Calculated properties

HSE06 on r2SCAN geometries run on a-InGaZnO4, H atom (of a hydroxyl; nearest O at 0.991 and 1.74 Å; its O has Ga at 2.09 Å (which has 5 O), In at 2.11 Å (5 O), Zn at 2.23 Å (5 O)) at interstitial H (charge +1; as a hydroxyl; nearest metals In at 2.5 Å, Ga at 2.6 Å, Ga at 2.7 Å, Zn at 2.7 Å and In at 3.0 Å) (remark: such values missed their lab check, which had only other elements; a learned potential made the glass) finished: electric quadrupole coupling constant C_Q of the ²H nucleus = 0.216 MHz, EFG asymmetry parameter η = 0.07